## formation of EtCp_ads and H_ads from EtCpH_ads on the Ru(0001) slab, EtCpH: 1-ethylcyclopentadiene
harmonic transition-state theory on r²SCAN+rVV10//rev-vdW-DF2 results
remark: the same calculation in rev-vdW-DF2 missed its lab check on barriers
log10 of the forward rate constant in s⁻¹ (200 °C): 11.4
log10 of the forward rate constant in s⁻¹ (300 °C): 11.8
log10 of the forward rate constant in s⁻¹ (400 °C): 12.2
log10 of the backward rate constant in s⁻¹ (300 °C, per site at unit coverages): 3.4
log10 of the reaction probability per collision from the gas (300 °C): 0.0

## Si30C10O55H30 model of organosilicate glass (SiCOH) with a methyl-to-silicon ratio of 1:3, reaction Si-CH3 + HCl → Si-Cl + CH4 of one molecule with one Si-CH3 bond, one bond chosen for a low TS, 1.84 Å long, coordination 3 O + 1 C at the attacked Si and 3 H + 1 Si at the leaving C, angles to the bond at that C 111°, 111°, 111°
r²SCAN on r²SCAN+rVV10 geometries results
remark: the same calculation in r2SCAN+rVV10 missed its lab check on reaction energies; the glass is a bond-switching model
reaction energy (from the free gas and the empty glass, with the by-product removed to the gas, negative if favourable): -1.02 eV

## diethylzinc on a clean aluminum (111) surface, molecular adsorption, coverage 0.91 nm⁻²
rev-vdW-DF2 results
remark: at best metastable, as a reacted form is lower in r2SCAN+rVV10
shortest bond from adsorbate Zn to surface Al: 2.62 Å

## CCHCHCHC(ads) → CCHCHCC(ads) + H(ads) on Al3Sc(111) with mixed Al/Sc termination
rev-vdW-DF2 results
remark: a much lower path may exist
C-H distance in the transition state (breaking bond): 1.49 Å
magnitude of the transition state's imaginary frequency (rigid slab): 719 cm-1
net Bader charge on the adsorbate in the transition state: -3.66 e
zero-point correction to the forward barrier: -0.18 eV